{"formula": "RaPbF6", "sg": "R-3", "xc": "r2SCAN", "volume [Å³/atom]": 15.9}
{"formula": "LiVO2", "sg": "I4_1/amd", "xc": "r2SCAN+U", "density [g/cm³]": 4.18, "energy above competing phases [meV/atom]": -28, "experiment": "LiVO2 (R-3m): density 4.4 g/cm³"}
{"formula": "ThTe2", "sg": "Pnma", "xc": "r2SCAN+rVV10", "calculated least direct gap [eV]": 0.31}
{"formula": "CaTi2O4", "sg": "Cmcm", "xc": "r2SCAN", "net moment [μB/atom]": 0.00}